First-principles data

rock salt ZnO with Li on 25% of the cation sites and Ga on 25% of the cation sites (stress-free, one quasi-random Zn24Li12Ga12O48 cell) was studied in r2SCAN+rVV10, where its mean Bader charge of Zn equals 1.33 e, its mean Bader charge of Ga equals 1.96 e, its mean Bader charge of Li equals 0.90 e and its mean Bader charge of O equals -1.38 e.
Co-doped rocksalt ZnO with 8.33% of the cation sites substituted (zero pressure, one Zn44Co4O48 SQS) was studied in r2SCAN+rVV10, where its mean Bader charge of Zn equals 1.34 e, its mean Bader charge of Co equals 1.32 e and its mean Bader charge of O equals -1.34 e.
zinc blende ZnS with Mg on 41.7% of the cation sites (stress-free, one quasi-random Zn28Mg20S48 cell) was studied in r2SCAN+rVV10, where its mean Bader charge of Zn equals 0.97 e, its mean Bader charge of Mg equals 1.67 e and its mean Bader charge of S equals -1.26 e.
Ca-doped layered hexagonal ZnO (16.7% of cation sites, layers held flat) (zero pressure, one Zn40Ca8O48 SQS) was studied in r2SCAN+rVV10, where its mean Bader charge of Zn equals 1.29 e, its mean Bader charge of Ca equals 1.52 e and its mean Bader charge of O equals -1.33 e.